Computed values

LAK on r2SCAN geometries gives an O atom (of a hydroxyl; neighbours Ga at 1.89 Å (which has 4 O), Zn at 1.96 Å (4 O); H at 0.988 Å; 0.99 Å from the defect) at interstitial H (charge +1; as a hydroxyl; nearest metals Ga at 2.3 Å, Zn at 2.6 Å, Ga at 2.7 Å, Zn at 2.9 Å and Zn at 3.1 Å) in amorphous Ga-Zn oxide (Ga:Zn = 1:5) (remark: such values missed their lab check; a learned potential made the glass) a C_Q(¹⁷O) of -5.79 MHz and an EFG tensor asymmetry of 0.76.
CCSD(T)//ωB97X-D3(BJ) gives O⁺ fragment ion production via e⁻ + WOBr2 → WBr2 + O⁺ + 2e⁻ in the gas phase (remark: not checked against measurements; some of this molecule's thresholds have a large triples correction; a ground state's spin is unsure) a thermochemical threshold at 0 K of 21.21 eV.
PBEsol on rescaled r2SCAN geometries predicts that a free-standing (100) slab, 1.21 nm thick, of NbAs (No. 109) (7-atomic-layer film with current flowing along [001] at 300 K) (remark: not checked against measurements; functionals differ widely on its moments) has a ballistic conductance per unit width for a Fermi level shift of -0.2 eV of 2.65 G₀/nm, a ballistic conductance per unit width for a Fermi level shift of -0.1 eV of 2.79 G₀/nm, a ballistic conductance per unit width for a Fermi level shift of +0.1 eV of 1.49 G₀/nm and a ballistic conductance per unit width for a Fermi level shift of +0.2 eV of 2.19 G₀/nm.
r2SCAN ΔSCF on r2SCAN+rVV10 geometries predicts that a surface N atom (bonded to 2 H and Si, and to B of the adsorbate; donating an H bond to N; level with the adsorbate-free surface's top heavy atom) beside intact adsorbed BMe3 on NH2/NH-terminated β-Si3N4(0001) with 6.0 NH2 nm⁻² and 6.0 NH nm⁻² (surface coverage 0.67 nm⁻²) (remark: its lab check passed, but had no case like this) has a N 1s core-level binding energy (CLBE, from the surface's pre-adsorption vacuum level, aligned to one measured peak) of 402.78 eV, a N 1s core-level shift with respect to the substrate line of 2.36 eV, an initial-state term of ΔE_B(N 1s) relative to the substrate line of 1.64 eV and a final-state (screening) contribution to the N 1s binding energy shift from the substrate line of 0.72 eV.
r2SCAN+rVV10 predicts that the reaction [C5H14NSi]* + HfCl4 → Cl* + [C5H14NSi]HfCl3* at a full inhibitor layer of (dimethylamino)trimethylsilane (bound by SiMe3(NMe2) → SiC5H14N* + ½ H2; 2.0 per nm²) on Mo(110) (clean surface) (surface cell area 1.54 nm²) has a TS bond length of the reacting Hf–N pair of 2.23 angstrom, a TS bond length of the reacting Hf–Cl pair of 2.74 angstrom and a TS bond length of the reacting Cl–Mo pair of 2.78 angstrom.
r2SCAN-D4//ωB97X-D3(BJ) gives electron-impact ion-pair formation from gas-phase WF2Cl2 giving WFCl2⁺ and F⁻ (remark: not checked against measurements; a ground state's spin is unsure) a thermochemical threshold at 0 K of 10.00 eV.
r2SCAN+rVV10 on r2SCAN geometries predicts that the recoil ejection of Si(OH) from the surface of Si(100)-(2×1), with one OH and one H on each dimer, and every OH on the same side of the row (kick along the outward normal to the group Si(OH) as a whole, which has 3 Si-Si bonds to the surface and whose Si lies 2.04 Å below the highest atom, 1.18 nm² cell at 0 K) (remark: the same calculation in r2SCAN missed its lab check on differences between elements' cohesive energies) has an unrelaxed removal energy of neutral Si(OH) (all atoms fixed) of 6.52 eV.
DFT (r2SCAN) predicts that scandium-doped wurtzite AlN, 25% of cation sites, column-ordered along the c direction (Al36Sc12N48 cell at its equilibrium lattice parameters) has a static dielectric tensor component ε_11 = ε_22 at constant strain (3 ∥ c) of 9.14 and a static k value along c at fixed strain of 11.80.
r2SCAN+rVV10//rev-vdW-DF2 gives HI adsorbed on Ru/Si-terminated CsCl-type RuSi(110) (remark: the same calculation in rev-vdW-DF2 missed its lab check) a binding energy to the surface (negative if bound) of -0.65 eV.
PBE0-D3(BJ)//ωB97X-D3(BJ) predicts that the gas-phase ion-pair formation e⁻ + AlCl(NMe2)2 → AlCl(NMe2)⁺ + NMe2⁻ + e⁻ (remark: not checked against measurements) has a thermochemical threshold at 0 K of 10.47 eV.
transition-state theory on rev-vdW-DF2//r2SCAN+rVV10 predicts that MoO2Cl2 adsorbed on a full inhibitor layer of pyrrole (bound by pyrrole + OH* → C4H4N* + H2O; 2.7 per nm²), less one molecule per cell, on a-Al2O3 with a surface OH coverage of 7.2 per nm² (surface cell area 1.11 nm²) (remark: not checked against measurements; one patch of a glass that a learned potential made; the slab has a lower form; with estimated vibrations) has a k_B T² d ln k_des/dT for molecular desorption at 400 °C of 0.94 eV, a log10 of the molecular desorption rate constant in s⁻¹ at 250 °C of 8.2, a log10 of the molecular desorption rate constant in s⁻¹ at 400 °C of 10.3 and a log10 of the molecular desorption rate constant in s⁻¹ at 550 °C of 11.5.
HSE06 (partly with r2SCAN force constants) + T-matrix and Boltzmann transport gives interstitial B in wurtzite GaN (P63mc) (charge +3, no free-carrier scattering, averaged over directions) (remark: the same calculation in r2SCAN missed its lab check on dopants that give free carriers; the defect's scattering is probably a little low; rough, as it's largely extrapolated to long waves; from a small supercell, whose images affect the defect strongly) a lattice thermal conductivity κ_L (300 K, 1e21 defects/cm³) of 22.9 W/mK.
non-spin-polarized r2SCAN+rVV10//rev-vdW-DF2 in VASP gives BH2N(C(CH3)(NCH3))(CH3)* → Me-amd* + BH2* on the Ru(0001) surface (Me-amd: N,N'-dimethylacetamidinate) (remark: the same calculation in rev-vdW-DF2 missed its lab check; these minima needn't be the lowest) an activation barrier of the forward step, referenced to the local minimum just before the saddle point of 0.778 eV and an intrinsic reverse barrier from the local minimum adjoining the transition state on the product side of 0.376 eV.
PBE0-D3(BJ)/SMD//B3LYP-D4 with 12 explicit outer waters gives the ligand exchange reaction [Ga(H2O)6]³⁺ + C2H2N3⁻ → [Ga(C2H3N3)(OH)(H2O)4]²⁺ + H2O in water (ligand, in any protonation state: 1,2,4-triazole) (remark: the same calculation in ωB97M-V/SMD missed its lab check; the method's mean absolute error on like measurements is 2.2 log units) a binding constant expressed as log10 K at 25 °C of 8.8.
r2SCAN with HSE06 band edges gives S on F's site in rhombohedral YOF (R-3m) (remark: this method missed its lab check on levels) a 0–0 transition energy for electron capture starting from charge state 0 of 4.50 eV, an E_rel (e⁻ capture at q = 0) of 1.19 eV, a ⟨ħω⟩ (e⁻ capture, initial q = 0) of 52 meV, a HR factor S, lower limit (e⁻ capture, charge state 0) of 23.0, a classical CC-diagram barrier to nonradiative electron trapping by a defect of charge 0 of 2.29 eV and a free-to-bound emission linewidth at 300 K (electron capture in charge state 0) of 0.67 eV.
ωB97X-D3(BJ) gives gaseous TiH3⁻ (triplet, anion of: titanium trihydride) a Hirshfeld partial charge on titanium of -0.12 e, a Hirshfeld charge on each H atom of -0.29 e, a Hirshfeld atomic spin population of titanium of 1.97, a lowest integrated spin density on a single H atom (Hirshfeld partitioning) of 0.00 and a maximum Hirshfeld spin population on a single H atom of 0.02.